We ran r2SCAN on the (101) surface of Ir3Ge (space group I4/mcm) (8.8 Å film) and found that its work function is 5.00 eV. We ran r2SCAN+SOC on tetragonal ZrAu(100) surface (space group P4/nmm) (12.3 Å thick film) and found that its work function is 3.52 eV.